Computed values

1. (0 1 0) monoclinic Sc₆Sb₅Se surface [C2/m], film thickness 6.1 Å: hybrid DFT (HSE06) (remark: doubtful: it includes the strain energy of another functional's geometry) specific surface energy 1.19 J/m^2